First-principles data

gas-phase ion-pair formation e⁻ + TiCl3(dmae) → TiCl3⁻ + dmae⁺ (rearranged) + e⁻, dmae: 2-dimethylaminoethoxo | ωB97M-V//ωB97X-D3(BJ) (remark: not checked against measurements; far from the other functionals) | thermodynamic threshold energy at 0 K 6.74 eV
surface reaction H2O2(ads) → 2 OH(ads) on Mo(110) with 2.3 preadsorbed Cp ligands per nm², lateral cell area: 1.75 nm² | optB88-vdW//rev-vdW-DF2 (remark: the same calculation in rev-vdW-DF2 missed its lab check on clean surfaces' barriers; no saddle, as the path falls straight to the products; a reactant or product has no intact minimum) | maximum of the proposed path's energy profile (separately adsorbed products set to zero) 5.20 eV | E_max(proposed path) − E(gas-phase reactant) -0.91 eV